Task: estimate the LDA result for NaAlSbH in P63mc.
Answer: m_h* (harmonic average over directions) 0.277 mₑ